| formula | space group | case | theory | remark | E_f [eV] |
|---|---|---|---|---|---|
| intermetallic Au3Ag7In2 | P3m1 | neutral gold on the silver site (AuAg) (site 3 of 7), 48-atom supercell, referenced to the pure elements | MACE-MPA-0 (machine-learned potential) | - | -0.16 |
| Sc2ZrS3 | P63/mmc | neutral S vacancy (next to 3 Sc and 3 Zr), 36-atom cell, from the pure elements | hybrid DFT (HSE06) | doubtful: it includes the strain energy of another functional's geometry | 3.71 |
| Ta6Nb5 | C2/m | neutral Ta vacancy (site 3 of 3), 33-atom cell, Ta-rich | r2SCAN+SOC | doubtful: it includes the strain energy of another functional's geometry | 3.09 |
| LaRhAsO | P4/nmm | neutral rhodium vacancy (VRh), 32-atom supercell, referenced to the pure elements | r2SCAN+rVV10+SOC | doubtful: it includes the strain energy of another functional's geometry | 1.36 |
| Ba2Pt5Cu5 | Pmmm | neutral Pt vacancy (next to 4 Cu and 4 Pt), 24-atom cell, from the pure elements | DFT (r2SCAN) | - | 1.90 |
| magnesium aluminum bismuth oxide (Mg2AlBiO6) | R3 | neutral bismuth vacancy (VBi), 40-atom supercell, referenced to the pure elements | DFT (r2SCAN) | - | 9.29 |
| SrLaO | P-1 | neutral La vacancy (site 2 of 2), 36-atom cell, from the pure elements | DFT (r2SCAN) | - | 2.60 |
| Ga5Al3As4Sb4 | Cm | neutral arsenic on the antimony site (AsSb) (site 3 of 4), 32-atom supercell, referenced to the pure elements | DFT (r2SCAN) | - | -0.63 |
| tungsten molybdenum nitride (WMo3N2) | P-4m2 | neutral tungsten vacancy (VW), 24-atom supercell, referenced to the pure elements | PET-OMAD-S (machine-learned potential) | - | 0.78 |
| TaWSSe3 | P-3m1 | neutral tungsten on the tantalum site (WTa), 36-atom supercell, referenced to the pure elements | PET-MAD-S 1.6 (machine-learned potential) | doubtful: it includes the strain energy of another functional's geometry | 0.62 |
| Ta3WS6Se2 | Imm2 | neutral selenium vacancy (VSe), 24-atom supercell, referenced to the pure elements | PET-OMAD-S (machine-learned potential) | doubtful: it includes the strain energy of another functional's geometry | 2.63 |
| Hf2PtSe4Te2 | - | neutral tellurium vacancy (VTe) (next to 3 Hf) in a sheet, 27-atom supercell, referenced to the pure elements | WC | doubtful: it includes the strain energy of another functional's geometry | 1.85 |